| compound | space group | functional | mean electron mass [electron masses] |
|---|---|---|---|
| LaYLuF3Br6 | Cm | HSE06+D3(BJ) | 0.70 |